{"formula": "gas-phase ligand-exchange intermediate (reactants GaHF2 + BH3, products GaH2F + BH2F)", "case": "spin multiplicity 1, containing both the breaking and the forming bonds", "xc": "ωB97X-D3(BJ)", "Ga-F internuclear distance for the bond broken in going from reactants to products [Å]": 1.95, "MBO of the Ga–F bond that breaks in the reaction": 0.48, "B-H internuclear distance for the bond broken in going from reactants to products [Å]": 1.35, "MBO of the B–H bond that breaks in the reaction": 0.51, "Ga–H distance (bond formed in the reaction) [Å]": 1.73, "bond order (Mayer) of the Ga–H bond formed on going from reactants to products": 0.45}
{"formula": "first-order saddle point along the gas-phase abstraction path from GaF3 + GeH3 to GaF2 + GeH3F", "case": "along the doublet reaction coordinate", "xc": "ωB97X-D3(BJ)", "Ga-F distance (breaking bond) [Å]": 1.92, "Ga–F Mayer BO (bond being broken)": 0.53, "Ge···F separation in the nascent bond [Å]": 2.04, "BO_Mayer(Ge–F) of the forming bond": 0.41}